a-SiO2 in the dried state (surface concentration of free OH: 1.4/nm²) with Si sites that are strained and exposed, SiH3Cl adsorbed, lateral cell area 1.45 nm², under 10 Pa of gas by transition-state theory on HSE06-D3(BJ)//r²SCAN+rVV10 (remark: not checked against measurements; one patch of a glass that a learned potential made; the slab has a lower form) => lg θeq for molecular adsorption at 250 °C, with no reactions considered -7.1
amorphous MoO3 surface bearing 4.1 OH groups per square nanometer, a model of the native oxide on Mo metal, MoF6 adsorbed, lateral cell area 1.46 nm², under 10 Pa of gas by transition-state theory on rev-vdW-DF2//r²SCAN+rVV10 (remark: not checked against measurements; one patch of a glass that a learned potential made) => lg θeq for molecular adsorption at 250 °C, with no reactions considered -12.6
non-crystalline Si3N4 with 4.3 surface NH2 and 4.3 surface NH per square nanometer, (cyclopentadienyl)tris(dimethylamido)hafnium adsorbed on a full inhibitor layer of butylamine (bound by BuNH2 → C4H11N*; 1.7 per nm²), less one molecule per cell,, lateral cell area 1.16 nm², under 10 Pa of gas by transition-state theory on optB88-vdW//r²SCAN+rVV10 (remark: not checked against measurements; one patch of a glass that a learned potential made; the slab has a lower form; with estimated vibrations) => lg θeq for molecular adsorption at 250 °C, with no reactions considered -2.1
amorphous HfO2 with 6.7 OH/nm², methoxo(methyl)bis(methylcyclopentadienyl)hafnium adsorbed on a full inhibitor layer of butylphosphonic acid (bound by BuPO3H2 + OH* → PC4H10O3* + H2O; 3.3 per nm²), lateral cell area 1.19 nm², under 10 Pa of gas by transition-state theory on r²SCAN+rVV10 (remark: not checked against measurements; one patch of a glass that a learned potential made; with estimated vibrations) => lg θeq for molecular adsorption at 250 °C, with no reactions considered -7.0
bare Ru(0001), acetone adsorbed, 1.01 nm² cell, gas at 10 Pa by transition-state theory on r²SCAN+rVV10 => lg θeq for molecular adsorption at 250 °C, with no reactions considered -2.1
amorphous TiO2 with 4.1 OH per nm², TiCl4 adsorbed on a full inhibitor layer of butanethiol (bound by BuSH + OH* → C4H9S* + H2O; 2.7 per nm²), 1.46 nm² cell, gas at 10 Pa by transition-state theory on rev-vdW-DF2//r²SCAN+rVV10 (remark: not checked against measurements; one patch of a glass that a learned potential made; with estimated vibrations) => lg θeq for molecular adsorption at 250 °C, with no reactions considered -0.4
clean tungsten (110) surface, MoCl5 adsorbed on a full inhibitor layer of trimethylamine (bound by NMe3 → C3H8N* + ½ H2; 3.4 per nm²), less one molecule per cell,, lateral cell area 1.48 nm², under 10 Pa of gas by transition-state theory on rev-vdW-DF2//r²SCAN+rVV10 (remark: not checked against measurements; with estimated vibrations) => lg θeq for molecular adsorption at 400 °C, with no reactions considered 0.0
amorphous Al2O3 with 7.2 OH per nm², pinacolborane adsorbed, 1.11 nm² cell, gas at 10 Pa by transition-state theory on r²SCAN+rVV10 (remark: not checked against measurements; includes a surface proton's move; one patch of a glass that a learned potential made; the slab has a lower form) => lg θeq for molecular adsorption at 250 °C, with no reactions considered -2.3
wurtzite-type CoO(0001) surface with a bridging OH coverage of 5.7 nm⁻² (model of the native oxide of Co), tricarbonyl(trimethylenemethane)ruthenium adsorbed on a full inhibitor layer of acetylacetone (enol) (bound by Hacac + OH* → C5H7O2* + H2O; 2.8 per nm²), less one molecule per cell,, lateral cell area 1.40 nm², under 10 Pa of gas by transition-state theory on HSE06-D3(BJ)//r²SCAN+rVV10 (remark: not checked against measurements; with estimated vibrations) => lg θeq for molecular adsorption at 250 °C, with no reactions considered -8.1
bare TiN(100), trimethoxy(propyl)silane adsorbed, 1.16 nm² cell, gas at 10 Pa by transition-state theory on r²SCAN+rVV10 (remark: not checked against measurements; crowded by its periodic images) => lg θeq for molecular adsorption at 250 °C, with no reactions considered 0.0
clean copper (111) surface, (cyclopentadienyl)tris(dimethylamido)hafnium adsorbed on a full inhibitor layer of butylphosphonic acid (bound by BuPO3H2 → PC4H10O3* + ½ H2; 5.4 per nm²), lateral cell area 1.48 nm², under 10 Pa of gas by transition-state theory on r²SCAN+rVV10 (remark: not checked against measurements; with estimated vibrations) => lg θeq for molecular adsorption at 250 °C, with no reactions considered -10.5